Zn3HgCd2S6 (space group #156), As replacing S (AsS) (next to 1 Hg and 3 Zn), 1-in-18 replacement by N12 (remark: doubtful: the moment doesn't fit the electron count, so bands are partly filled on this k-mesh) -> total magnetic moment per cell 0.556 μB, largest local magnetic moment (spin contribution) 0.101 μB
magnesium orthogermanate (space group #227), C replacing O (CO), 1-in-32 replacement by SOGGA -> computed largest gap near E_F 1.782 eV, computed energy separation between the highest filled and lowest empty states 1.782 eV [experimental value: Mg2GeO4 (spinel, Fd-3m): optical gap 5.1 eV (film, spectroscopic ellipsometry)]
(001)-oriented Cu4Au4Ge surface (space group #139), 7.5 Å thick by DFT-HSE06 (remark: doubtful) -> electronic density of states near the Fermi level (within about 0.2 eV) 0.214 states/eV per atom
HfPtPd2Te8 (space group P3m1), neutral Te interstitial, 36-atom cell by DFT-PBEsol -> electronic density of states near the Fermi level (within about 0.4 eV) 0.429 states/eV per atom
(100)-oriented holmium vanadate surface (space group #141), 7.1 Å thick by SevenNet-0 (machine-learned potential) -> surface formation energy 0.5 J m⁻²
(100)-oriented MoW3V3 surface (space group #2), 9.2 Å thick by DFT (LDA) -> electronic density of states near the Fermi level (within about 0.2 eV) 0.783 states/eV per atom
Cd2ZnS3 (space group Pmn21), neutral S interstitial, 24-atom cell, from the pure elements by r²SCAN+rVV10 -> energy of formation 1.6 eV
PbCdK2O4 (space group #10) by DD-r²SCANH -> computed VBM–CBM gap 2.9 eV
HfBa6O8 (space group #225), neutral O vacancy defect (VO) (6-fold site), 30-atom supercell, referenced to the pure elements by DFT-r2SCAN -> energy of formation 6.8 eV
PbHgSr (space group #36), Ta replacing Sr (TaSr), 1-in-8 replacement by DFT-r2SCAN -> lattice constant a 5.014 Å, lattice parameter b 8.844 Å, unit-cell edge length c 8.198 Å, ⟨d⟩ from the doped site to its 14 NNs 3.603 Å, change in average atomic volume -0.773 %
C1b MnNiSb by DFT-r2SCAN -> lattice constant a 5.892 Å [experimental value: a = 5.903 Å (C1b half-Heusler)]
EuFCl (space group #129) by DFT-HSE06 -> largest local magnetic moment (spin contribution) 6.726 μB
(010)-oriented orthorhombic dichromium boride surface, 7.3 Å thick by DFT-r2SCAN -> mean nearest-neighbor separation 2.080 Å, distance between the top and bottom atomic planes of the slab 6.300 Å, minimum interatomic distance 1.941 Å
zircon-type lanthanum orthovanadate, Ga replacing vanadium (Ga(V)), 1-in-6 replacement by DFT-r2SCAN -> substitution energy E_sub 8.2 eV
VHf2TaC4 (space group R-3m), neutral V vacancy, 32-atom cell by v2-sregTM -> electronic density of states near the Fermi level (within about 0.4 eV) 0.301 states/eV per atom
diindium trisulfide (space group #8) by mTASK (remark: doubtful) -> directionally averaged hole effective mass (harmonic mean) 1.060 m₀
Ca4Ag4BiSb3 (space group Pm) by r²SCAN+D3(BJ)-ATM -> V/N 25 Å³/atom
IrVNbTi, thin (110)-oriented layer, approximately 13 Å thick, with Pt on the outermost Ir sites by DFT-HSE06 -> work function Φ 4.4 eV
Cu2SbPS6 (space group #8) by BEEF-vdW (remark: doubtful: the cell and its end members may not have kept one structure) -> mixing enthalpy with respect to C2/m CuPS3 and C2/m CuSbS3 2.281 meV per atom
ScAgGe (space group P-6m2), (11-20) surface, 10.8 Å film by HISS (remark: doubtful: it includes the strain energy of another functional's geometry) -> surface formation energy 1.4 J m⁻²
SnGe5 (space group P21/m), Si substituting for Sn, 1 in 8 by optB88-vdW -> electronic density of states near the Fermi level (within about 0.4 eV) 0.073 states/eV per atom
Nb2TiSe6, As substituting for Se (next to 1 Nb and 2 Ti) in a sheet, 1 in 18 by HSE12+SOC -> electronic density of states near the Fermi level (within about 0.4 eV) 0.298 states/eV per atom
(10-11)-oriented Mg3Ca surface (space group #194), 11.8 Å thick by HISS -> work function Φ 3.5 eV
(001)-oriented RuMgO4 surface (space group #14), 7.5 Å thick by DFT-PBEsol -> electronic density of states near the Fermi level (within about 0.2 eV) 0.850 states/eV per atom
Hg6Cd4Se4Te5S (space group #6) by Stillinger-Weber (force field) -> V/N 30 Å³/atom
rock-salt plutonium bismuthide, W replacing Pu (WPu), 1-in-16 replacement by DFT (LDA) (remark: doubtful) -> total magnetic moment per cell 78.19 μB
(110)-oriented GaIr2W surface (space group #123), 8.0 Å thick by DFT-HSE06 -> electronic density of states near the Fermi level (within about 0.2 eV) 0.513 states/eV per atom
PdCa4O6 (space group #167), S replacing O (SO), 1-in-24 replacement by DFT-PBEsol -> substitution energy E_sub 2.7 eV
CaRuNiGa2 (space group I-4m2), (100) surface, 8.3 Å film by vdW-DF3-opt1 (remark: doubtful: it includes the strain energy of another functional's geometry) -> surface formation energy 1.6 J m⁻²
(110)-oriented RuPu surface (space group #221), 11.7 Å thick by DFT (LDA) (remark: doubtful) -> net magnetization 2.2 μ_B/atom
(110)-oriented Al2NiRu2 surface (space group #107), 8.3 Å thick by DFT-r2SCAN -> mean nearest-neighbor separation 2.461 Å, distance between the top and bottom atomic planes of the slab 6.449 Å, minimum interatomic distance 2.412 Å
(100)-oriented IrRuCaSi2 surface (space group #119), 8.2 Å thick by DFT-r2SCAN -> surface formation energy 2.1 J m⁻²